First-principles data

Formula & Case & Functional & Remark & Result \\
\hline
LiF(100) & ligand transfer F* + AlCl(CH3)2 → Cl* + AlF(CH3)2, which hands Cl to a top Li atom (originally bonded to 5 F), 1.18 nm² cell & HSE06-D3(BJ)//r2SCAN+rVV10 & not checked against measurements & initial-state adsorption energy E_ads (negative values indicate binding) -1.65 eV; reaction energy from the separated reactants to the separated products -0.05 eV \\
amorphous oxide with a metal composition of In:Ga:Zn = 4:2:3 & In atom (bonded to 5 O; 4.00 Å from the defect) at an O vacancy (charge +2; the missing O was bonded to 2 In, 1 Ga and 1 Zn; nearest metals In at 2.1 Å, Zn at 2.3 Å, Ga at 2.5 Å, In at 2.7 Å and In at 3.4 Å) & HSE06 on r2SCAN geometries & such values missed their lab check, which had only other elements; a learned potential made the glass; the sign means little, as η is near 1 & ¹¹⁵In NQCC (C_Q) -161 MHz \\
baddeleyite-type hafnium oxide & complex of hafnium-site niobium and hafnium-site silicon (Nb_Hf–Si_Hf), total spin moment of 2 μB in the -1 charge state and 1 μB in the -2 charge state, with a metastable structure in the -2 charge state & DD-r2SCAN & the host also self-traps holes; such values missed their lab check & vertical emission energy for radiative hole capture at charge state -2 5.08 eV \\
reaction of aqueous HF2⁻ with the SiF3–AsH2 cluster (As-doped Si model) breaking the Si–As bond & plus 3 explicit H2O, etchant conc. 1 M, proceeding associatively & LC-ωPBE-D3(BJ)/SMD//B3LYP-D4 & this method missed its lab check; rough, as its top isn't a saddle & overall free-energy barrier ΔG‡ (25 °C, largest climb from the reactants or any earlier minimum) 34.2 kJ/mol; log10 k (Eyring, per bond, k in s⁻¹, 25 °C, 1 M etchant) 6.8 \\